## (111) surface of TiN with a full oxygen overlayer where the next nitrogen layer would lie and hydrogen on every third oxygen atom, F atom (in F2N; bonded to N; accepting an H bond from O) of reacted NF3 (split into F2N (on Ti) and F (on Ti)), coverage 1.08 per nm²
RPBE ΔSCF on r²SCAN+rVV10 geometries results
remark: its lab check passed, but had no case like this; an idealized termination; other products may be lower
core-level F 1s binding energy (from the Fermi level, calibrated to one measured line): 686.34 eV

## hydrogen interstitial defect in a-In-Ga-O, In/Ga = 1/5, mean over sites
DD-PBE0 results
remark: a learned potential made the glass; leaves out levels buried in the valence band, so may be too shallow
filled Kohn-Sham level of H relative to the conduction band minimum (charge -1): -3.82 eV

## C-doped antipolar orthorhombic Pbca ZrO2 with 6.25% of the cation sites occupied by C, stress-free, one quasi-random Zr30C2O64 cell
DFT-PBEsol results
remark: not checked against measurements
shortest edge of the pseudocubic cell: 5.040 Å
middle edge of the pseudocubic cell: 5.080 Å
longest edge of the pseudocubic cell: 5.236 Å

## monoclinic TaS3 (space group #11), r2SCAN structure, axes b < a < c
hybrid DFT (HSE06) results
remark: without dispersion, so weakly bound layers or chains may lie too far apart
mean Fermi velocity: 6.75 ×10⁵ m/s